First-principles data

| formula | symmetry | functional | result |
|---|---|---|---|
| CoMo | Pm-3m | PBEsol | total magnetic moment per atom 1.00 μB per atom |
| WMoO4 | P-421m | PBEsol | E_form -2.03 eV/atom |
| BaGa2Si2O8 | P-3 | PBEsol | E_form -2.61 eV/atom |
| KLiS2 | P3m1 | LDA | average electron effective mass 0.46 m_e |